{"compound": "reaction Ru(dmbd)(CO)3* → Ru(dmbd)(CO)2* + CO* on Ru(0001) precovered with 0.6 dmbd per nm²", "system": "1.59 nm² cell, dmbd: 2,3-dimethylbutadiene", "method": "RPBE//rev-vdW-DF2", "remark": "a ligand is bound by another atom than usual", "forward barrier Ea,fwd, referenced to the adsorbed reactant [eV]": 0.01}
{"compound": "Ni(CH3CH(CH3)NCHCHNC(CH3)CH3)(iPr-dad) adsorbed on Al/Ni-terminated NiAl(110)", "system": "iPr-dad: 1,4-diisopropyl-1,4-diazabutadiene", "method": "rev-vdW-DF2", "shortest Ni-Ni bond length at the adsorbate/surface interface [angstrom]": 2.39, "shortest Ni–Al bond length between adsorbate and surface [angstrom]": 2.60, "shortest N–Al bond length between adsorbate and surface [angstrom]": 1.96, "shortest N–Ni bond length between adsorbate and surface [angstrom]": 2.17, "shortest C–Ni bond length between adsorbate and surface [angstrom]": 2.05, "shortest C–Al bond length between adsorbate and surface [angstrom]": 2.49}
{"compound": "gas-phase dissociation iPrCpH⁺ → C5H5 (SMILES [C]1=CC=CC1) + iPr⁺", "system": "parent molecule: 1-isopropylcyclopentadiene", "method": "ωB97M-V//ωB97X-D3(BJ)", "remark": "not checked against measurements", "dissociation energy at 0 K [eV]": 3.95}
{"compound": "hydrogen interstitial (H_i) in a-In-Ga-Zn-O with In:Ga:Zn = 2:1:1", "system": "EF = EC, 32 sampled sites capable of trapping electrons", "method": "DFT-HSE06", "remark": "a learned potential made the glass", "percentage of sites whose stable charge state is +1 [%]": 100}
{"compound": "freestanding Hf₀.₅Zr₀.₅O₂ membrane with (100) faces and 6 cation layers, derived from the monoclinic P21/c polymorph", "system": "alternating Hf and Zr planes, 1 O adsorbed as peroxide on each surface per 27 Å² cell", "method": "r2SCAN+rVV10", "remark": "not checked against measurements", "avg. O bond length (O CN = 2, lower-E_vac side) [angstrom]": 1.96, "mean net Bader charge of O with 2 nearest-neighbor cations at the face with the lower E_vac [e]": -1.19, "avg. O bond length (O CN = 4, lower-E_vac side) [angstrom]": 2.23, "mean net Bader charge of O with 4 nearest-neighbor cations at the face with the lower E_vac [e]": -1.36, "mean bond length of peroxide O bound to 2 cations (at the face with the lower vacuum level) [Å]": 2.19, "mean Bader charge of peroxide O bound to 2 cations (at the face with the lower vacuum level) [e]": -0.65}
{"compound": "a-In-Zn-O (cation ratio In:Zn = 1:5)", "system": "O atom (bonded to 3 In and 1 Zn at 2.10 to 2.35 Å), melt-quench model no. 1, without defects", "method": "r2SCAN with semicore states", "remark": "such values missed their lab check; a learned potential made the glass", "¹⁷O quadrupolar coupling constant C_Q [MHz]": 2.56}
{"compound": "dried amorphous SiO2, with strained, exposed Si and 1.4 free OH per nm²", "system": "C atom (bonded to 2 H, C and Ru) of intact adsorbed (2,4-dimethylpentadienyl)(ethylcyclopentadienyl)ruthenium, coverage 0.69 per nm²", "method": "r2SCAN ΔSCF on r2SCAN+rVV10 geometries", "remark": "its lab check passed, but had no case like this; one small patch, and a learned potential made the glass; the surface is metastable, as it has a lower form", "C 1s XPS peak position on a binding-energy scale zeroed at the adsorbate-free surface's vacuum level and calibrated with one measured line [eV]": 290.40}
{"compound": "La-for-Si substitution in the TaN(001)/a-SiO₂/TaN(001) stack (excess O: 4.0 nm⁻²)", "system": "in the a-SiO₂ dielectric, 3.7 Å from the terminating plane of the electrode at interface 1, first shell of 4 O, density per area 8.0×10¹³ cm⁻²", "method": "LAK", "remark": "one site in one model; includes another atom's leaving its site", "number of electrons donated to the metal gate by the defect, Bader partitioning": -0.39, "Q_Bader(La) [e]": 2.28}
{"compound": "aqueous-phase conversion of [Ru(H₂O)₆]³⁺ to [Ru(C₂H₃O₃)(H₂O)₄]²⁺ by uptake of C₂H₃O₃⁻ and loss of 2 H₂O", "system": "ligand, in any protonation state: glycolate", "method": "PBE0-D3(BJ)/SMD//B3LYP-D4 with no outer waters", "remark": "the same calculation in ωB97M-V/SMD missed its lab check; the method's mean absolute error on like measurements is 8.8 log units", "decadic logarithm of the complexation constant at 25 °C": 14.4}
{"compound": "reaction CCHCHC* → CHCHC* + C* on Mo/Si-terminated tetragonal MoSi2(110)", "method": "harmonic transition-state theory on rev-vdW-DF2", "remark": "this method missed its lab check on barriers; the surface itself rearranges; a much lower path may exist", "log10 of the forward rate constant in s⁻¹ at 200 °C": -7.1, "log10 of the forward rate constant in s⁻¹ at 300 °C": -3.5, "log10 of the forward rate constant in s⁻¹ at 400 °C": -1.0, "log10 of the backward rate constant in site⁻¹ s⁻¹ at 300 °C and unit coverages": -4.1}
{"compound": "the gas-phase reaction [VPh4]2 → 2 VPh4", "method": "PBE0-D3(BJ)", "remark": "not checked against measurements; a ground state's spin is unsure; the dimer is a loose pair", "dissociation enthalpy (T = 298 K) [kJ mol⁻¹]": 61.7, "ΔS of reaction at T = 298 K and p = 1 bar [J/(mol K)]": 238}
{"compound": "diamond cubic Si", "system": "W interstitial (Wᵢ), most stable configuration on the diffusion path", "method": "DFT-HSE06", "remark": "the same calculation in r2SCAN missed its lab check", "defect relaxation volume for q = 0 [Å³]": 2.4}